DFT results

compound  system  theory  remark  Gibbs energy of the second transition state relative to the separated reactants (H transfer, 25 °C) [kJ/mol]
HF-promoted cleavage of the Si–F bond by H2O in aqueous Si(OSiH3)2(OH)–F (a model cluster for fluorinated SiO2)  3 additional explicit H₂O, etchant at 1 mol L⁻¹, associative reaction path  r²SCAN-D4/SMD//B3LYP-D4  this method missed its lab check; in ωB97M-V/SMD it lies below a neighboring minimum, so is no barrier from that side  47.5